Calculated properties

HSE06 on r2SCAN geometries run on GaN (space group #186), sulfur on the nitrogen site at the undissociated basal-plane screw dislocation, Burgers vector 1/3⟨11-20⟩, line along ⟨11-20⟩, core structure: shuffle set, in the middle of a six-membered ring, one defect per 12.7 Å of line (remark: not checked against measurements) finished: most stable charge state (at the core, Fermi level at mid-gap) = 1 e, most stable charge state (in the bulk, Fermi level at mid-gap) = 1 e
TASK run on Hf-site Zn near the a-HfO2/a-In3GaZn2O8 interface, site in the amorphous HfO2 film, 2.5 Å off interface 2, CN = 7 (O) (remark: one site in one model; a metastable level in HSE06; includes a wider rearrangement of the stack; involves a charge at which the stack's own anions bond to each other; the same calculation in HSE06 missed its lab check) finished: transition level above valence band of amorphous In3GaZn2O8 (0/-1) = 0.83 eV
DFT-r2SCAN run on Ge (space group #227), Bi dopant at an Ge lattice site, 1/2⟨110⟩{001} Lomer edge dislocation,, Burgers vector 1/2⟨110⟩, line along ⟨110⟩, glide plane (001), core structure: 5/7 ring, one defect per 16.1 Å of line (remark: this method missed its lab check in Si; the clean dislocation would itself be charged; the crystal between the cell's cores is strongly sheared) finished: binding energy to the dislocation (positive if they attract, charge +1) = 0.79 eV
BEEF-vdW on rev-vdW-DF2 geometries run on bare tetragonal SrTiO3(001), TiO2-ended, ordered monolayer of the sulfonic acid C6H6O3S (R-SO3H → RSO3* + H*, R = phenyl, H* on a surface anion), 4.95 molecules per nm², 3 per cell (remark: not checked against measurements) finished: reaction energy per molecule (from the uncoated surface and the gas, negative if favourable) = -1.53 eV
r2SCAN+rVV10 run on Fe 5-atom cluster supported on TiN(111) with a complete F layer occupying the next layer of N sites, energetically preferred 3D or upright adsorption geometry (remark: an idealized termination) finished: shortest Fe-Fe distance within the cluster = 2.27 Å, shortest distance to a surface F atom = 2.04 Å, net Bader charge on the cluster = 0.63 e, net Hirshfeld spin moment on the cluster = 16.5 μB, adhesion energy against the free cluster frozen in this shape (positive if bound) = 0.78 eV
r2SCAN on HSE06 geometries run on beta-Ga2O3 (space group #12), vanadium substitutional on gallium, charge +1, spin 1/2, on the Ga site with 6 O at a mean 2.00 Å, about Cs symmetry, nucleus: Ga with 6 O at 1.93 to 2.08 Å, 3.07 Å from the atom with the most spin, mean of 2 alike finished: quadrupole coupling eQVzz/h of ⁶⁹Ga = 14.7 MHz, net spin on the atom (in its Voronoi cell) = 0.008 electrons
HSE06 ΔSCF on r2SCAN+rVV10 geometries run on clean GaAs(110) slab, C atom (bonded to H, 2 C and Hf; one of 5 alike) of intact adsorbed HfCp(NMe2)3, adsorbate coverage of 0.74 per nm² (remark: its lab check passed, but had no case like this) finished: core-level C 1s binding energy (from the vacuum level of the adsorbate-free surface, calibrated to one measured line) = 289.96 eV
r2SCAN on r2SCAN+rVV10 geometries run on HfS2 (P-3m1) with Cl on 1.04% of the S sites (3.1×10²⁰ cm⁻³), bulk layered crystal, periodic array of neutral dopants, at the undoped r2SCAN+rVV10 lattice, no spin-orbit coupling (remark: not checked against measurements) finished: Fermi level above the conduction band edge (undoped host with as many electrons in rigid bands) = 0.075 eV, density of states at the Fermi level (undoped host with as many electrons in rigid bands) = 6.8e+21 per eV per cm³
RPBE//r2SCAN+rVV10 run on β-Si3N4(0001) with 6.0 Cl and 6.0 NH per nm², etch step (*N)2(*NH)SiCl + HF(g) → (*N)2SiClF + *NH2 (HF breaking the Si-N back bond (to *NH)), 1.50 nm² cell (remark: not checked against measurements; other bonds change too) finished: reaction energy (from the separated reactants to the product, at the best site found) = 1.77 eV
DFT-PBEsol run on a-InGaZnO4 (6.9 OH/nm²), band of the Hf-O stretch of OH bonded to Hf and In (mixed with the bend of OH bonded to Ga and In; one mode per cell) at the reacting site before the step O-H* + O-HfCl3* → (O)2HfCl2* + HCl (earlier: HfCl4 binds at O-H and loses Cl as HCl), simulation cell of 1.2 nm² (remark: not checked against measurements; one small patch, and a learned potential made the glass; rough, from few k-points) finished: infrared intensity (per cell, summed over both in-plane directions) = 280 km/mol
rev-vdW-DF2 run on otherwise H-covered Si(001)-2×1, band of the Si-C stretch of CH3 bonded to Si (one mode per cell) at the reacting site after the step SiH3CH3(g) → SiH3* + CH3* (at the two atoms of one dimer (bare Si and bare Ge)), 2.4 nm² cell (remark: not checked against measurements; the product may have lower forms) finished: infrared intensity (per cell, field normal to the surface) = 2.6 km/mol
harmonic transition-state theory on r2SCAN+rVV10//rev-vdW-DF2 run on the reaction CH3NCH2* → CH3NCH* + H* on Al/Cu-terminated θ-CuAl2(101) (remark: the same calculation in rev-vdW-DF2 missed its lab check on barriers) finished: log10 of the forward rate constant in s⁻¹ (200 °C) = 4.4, log10 of the forward rate constant in s⁻¹ (300 °C) = 6.1, log10 of the forward rate constant in s⁻¹ (400 °C) = 7.3, log10 of the backward rate constant in s⁻¹ (300 °C, per site at unit coverages) = 5.6, log10 of the reaction probability per collision from the gas (300 °C) = 0.0
ωB97M-V/SMD//B3LYP-D4 run on 3rd TS of Si-N scission in SiCN wet etching (etchant HF, water solvent, cluster model SiF3-NHCH3), 3 further explicit waters, etchant at 1 mol/L, associative path; at this point: Si-O forms finished: Si-N Wiberg bond order (bond to the leaving group) = 0.48, intrinsic atomic orbital charge on the central Si = 2.05 e, intrinsic atomic orbital charge on the leaving N = -0.64 e, Si-O Wiberg bond order (forming bond) = 0.05
r2SCAN-D4/SMD//B3LYP-D4 run on aqueous Si-N scission with H2PO4⁻ as the etching species (Si(CH3)3-NHSiH3 cluster for SiCN), extra explicit H2O: 3, etchant: 1 mol/L, pathway: direct, no adduct (remark: this method missed its lab check; the change with temperature is unreliable; ωB97M-V's Si-N barriers are far below those from measured etch rates) finished: log10 of the Eyring rate per bond in s⁻¹ (80 °C, 1 mol/L of etchant) = -1.3, log10 of the Eyring rate per bond in s⁻¹ (160 °C, 1 mol/L of etchant) = -0.4
rev-vdW-DF2 run on surface step Al(Me-amd)(CH3)2* → Al(CH3)2* + Me-amd* on the Al/Ru-terminated RuAl(110) surface, Me-amd: N,N'-dimethylacetamidinate (remark: this method missed its lab check; further bonds break past the saddle) finished: activation barrier from the adsorbed reactant = 0.10 eV, energy of the transition state relative to the gas-phase reactant = -1.99 eV
RPBE//rev-vdW-DF2 run on the reaction HI* + O* → OH* + I* on Al/Cu-terminated η2-CuAl(001) (axes b < c < a) (remark: not checked against measurements) finished: reaction energy (each species adsorbed separately) = -1.69 eV
DFT-r2SCAN run on additional F atom in a-W4N, averaged over structural models, half occupation of the deepest site at equilibrium with ideal-gas F2 (remark: not checked against measurements; a most stable site has a host atom moved to another place, and a lower one may have been missed; the glass itself settled at a site, which makes this unsure; a cell of the glass isn't fully settled; a learned potential made the glass) finished: log10 of the gas pressure in bar (25 °C) = -71.9, log10 of the gas pressure in bar (100 °C) = -55.6, log10 of the gas pressure in bar (400 °C) = -27.0
DFT-r2SCAN run on amorphous Ga-Zn-O with Ga:Zn = 5:1, O atom (bonded to 3 Ga; 3.25 Å from the defect) at an O vacancy holding one H (charge -1; as H on metal; the missing O was bonded to 3 Ga; nearest metals Ga at 1.5 Å, Ga at 1.5 Å, Ga at 1.8 Å, Ga at 3.3 Å and Ga at 3.5 Å) (remark: not checked against measurements; a learned potential made the glass; metals trap two of the electrons; without the cell's charged background, about 0.2 eV higher per unit of positive charge; with the core hole its sign may differ) finished: initial-state O 1s binding-energy shift (relative to its element's mean in the defect-free film) = 0.81 eV, initial-state O 1s binding-energy shift (relative to the same atom without the defect) = 0.02 eV
r2SCAN on HSE06 geometries run on θ-Al2O3 (space group C2/m), Mg on Al's site next to a vacancy of O, charge 0, spin 1/2, on the O site with 3 Al at a mean 1.83 Å and the Al site with 6 O at a mean 1.93 Å, about C1 symmetry, nucleus: Al with 3 O at 1.74 to 1.78 Å, with the most spin (remark: this charge is never the stable one; the isotropic part lacks core polarization) finished: isotropic ²⁷Al hyperfine coupling a = 545 MHz, axial ²⁷Al hyperfine coupling b (A∥ = a + 2b) = 30.9 MHz
r2SCAN+rVV10 run on a free-standing (111) film of 6 cation layers cut from polar orthorhombic (Pca21) ZrO2, polar axis c, with 1 × (OH⁻ added on the positive face and H⁺ added on the negative face), doped with 1 Ge for Zr per 46 Å² cell, dopants in the outermost cation layer at the polarization's negative face (remark: not checked against measurements; includes a lasting rearrangement of the host; sensitive to the arrangement of H; the k-mesh can miss a band edge) finished: ionisation energy (polarization's positive face) = 6.52 eV, ionisation energy (polarization's negative face) = 6.29 eV, electron affinity (polarization's positive face) = 2.64 eV, electron affinity (polarization's negative face) = 2.41 eV, theoretical band gap (counting any surface states) = 3.88 eV
one-shot HSE06 on r2SCAN+rVV10 orbitals and geometries run on isolated slab with 6 metal-atom layers built from bulk ferroelectric Pca21 HfO2 in the (111) orientation, polar axis c, OH⁻ and H⁺ added on the positive and negative faces (1 × each), co-doped 2 Y for Hf and 1 O vacancy per 45 Å² cell, dopants in the negative face's top cation layer (remark: not checked against measurements; includes a lasting rearrangement of the host) finished: solution energy (taking up bixbyite Y2O3 and giving off monoclinic HfO2) = -0.465 eV per Y
r2SCAN on HSE06 geometries run on w-AlN, missing aluminum atom paired with a germanium substitutional on aluminum, charge +1, spin 3/2, about Cs symmetry, nucleus: N with 3 Al at 1.88 Å, 3.48 Å from the atom with the most spin finished: quadrupole coupling eQVzz/h of ¹⁴N = 5.17 MHz, net spin on the atom (in its Voronoi cell) = 0.774 electrons
DFT-r2SCAN run on AlRh (space group #221), titanium diffusing by the vacancy mechanism, Al-site species + V_Al pair, chemical-potential range cut off by elemental precipitation or spontaneous vacancies, stability against other compounds not imposed (remark: this method missed its lab check; diffusion in real samples may be far faster) finished: activation energy of diffusion with equilibrium vacancies (Rh-rich) = 2.75 eV, activation energy of diffusion with equilibrium vacancies (Al-rich) = 4.53 eV
DFT-r2SCAN run on amorphous Ga-Zn-O with Ga:Zn = 1:5, 12 O atoms (those within 4 Å of the defect) at an O vacancy holding one H (charge +1; as H on metal; the missing O was bonded to 4 Zn; nearest metals Zn at 1.9 Å, Zn at 2.0 Å, Zn at 2.0 Å, Zn at 2.4 Å and Zn at 3.1 Å) (remark: not checked against measurements; a learned potential made the glass; without the cell's charged background, about 0.2 eV higher per unit of positive charge) finished: mean initial-state O 1s binding-energy shift (relative to the same atoms without the defect) = -0.02 eV
RPBE on r2SCAN geometries run on NbB2 (space group P6/mmm), Ti migration by the interstitial mechanism (remark: not checked against measurements) finished: migration barrier (within the (001) plane) = 1.20 eV, migration barrier (in all three dimensions) = 1.44 eV, solution energy at the highest saddle (against bulk Ti) = 10.28 eV, energy of the true interstitial above the lowest form, where it takes a host atom's site = 0.61 eV, migration barrier as a true interstitial, never resting on a host atom's site = 0.65 eV
r2SCAN + T-matrix and Boltzmann transport run on zincblende InAs (space group #216), zinc interstitial defect, defect charge +2, conc. 1E20 cm-3, temp. 300 K, relaxation-time approx., w/o free-carrier scattering (remark: this method missed its lab check on dopants that give free carriers; the defect's scattering is probably a little low; the host's gap nearly or wholly closes in this functional) finished: phonon frequency (below which 50% of the heat is carried) = 0.91 THz, phonon mean free path (below which 50% of the heat is carried) = 420 nm
r2SCAN with semicore states run on amorphous Ga-Zn oxide (Ga:Zn = 2:1), O atom (bonded to 2 Ga and 1 Zn at 1.82 to 1.98 Å), defect-free, quenched sample 6 (remark: such values missed their lab check; a learned potential made the glass) finished: quadrupole coupling C_Q of ¹⁷O = 5.73 MHz
DFT-HSE06 run on Si3≡C• + NH2 near the polar-face SiO2/4H-SiC interface, 1.0 Å inside 4H-SiC from interface 2, SiO2/4H-SiC on the (000-1) C face (remark: one site in one model; the site was built around H, so may be tight; a lower structure may be missing; its depth differs with its charge; not checked against measurements) finished: binding energy (positive if bound) relative to a free NH2 radical (charge +1 before and after) = 3.17 eV, binding energy (positive if bound) relative to a free NH2 radical (charge 0 before and after) = 2.38 eV, binding energy (positive if bound) relative to a free NH2 radical (Fermi level at the VBM of 4H-SiC) = 2.98 eV, binding energy (positive if bound) relative to a free NH2 radical (Fermi level at mid-gap of 4H-SiC) = 2.38 eV, binding energy (positive if bound) relative to a free NH2 radical (Fermi level at the CBM of 4H-SiC) = 1.02 eV
RPBE ΔSCF on r2SCAN+rVV10 geometries run on clean Pt(111), As atom (bonded to 3 Pt of the surface) of reacted AsH3 (split into As (on Pt) and 3 × H (on Pt)), adsorbate coverage of 0.94 per nm² (remark: not checked against measurements; other products may be lower) finished: core-level As 3d5/2 binding-energy shift (relative to As bonded to 3 H in gaseous AsH3, after adding the adsorbate-free surface's work function) = -2.29 eV
DFT-HSE06 run on zincite (ZnO), nitrogen substitutional on oxygen paired with a silver substitutional on zinc, charge +3, spin 1/2, about Cs symmetry, nucleus: Zn with 4 O at 1.91 to 2.00 Å, 4.39 Å from the atom with the most spin, mean of 2 alike (remark: the isotropic part lacks core polarization) finished: principal ⁶⁷Zn hyperfine value (smallest in size) = 1.79 MHz, principal ⁶⁷Zn hyperfine value (middle in size) = 2.02 MHz, principal ⁶⁷Zn hyperfine value (largest in size) = 2.31 MHz
ωB97M-V//ωB97X-D3(BJ) run on gas-phase dissociation PdCl2(tmeda)⁺ → PdCl(tmeda)⁺ + Cl, tmeda: tetramethylethylenediamine (remark: not checked against measurements) finished: dissociation energy at 0 K = 1.56 eV
DFT-PBEsol run on anatase polymorph of TiO2 with 4 Mg and 8 Sb incorporated substitutionally at Ti sites for every 12 formula units, most stable configuration found, fully relaxed cell, Cm symmetry, parent anatase axes a ≤ b (remark: the same calculation in r2SCAN+rVV10 missed its lab check) finished: soft-mode frequency along a = 260 cm-1, soft-mode frequency along b = 268 cm-1, soft-mode frequency along c = 416 cm-1